First-principles data

With band alignment in G0W0 (on r2SCAN's bands), we obtain for a (100)-oriented KGaGeTe4 surface in I-4 (against: TiO2) a G0W0 valence band offset (hole barrier) from rutile TiO2 of -1.57 eV and a lowest carrier injection barrier from rutile-phase TiO2 in one-shot GW of -1.57 eV.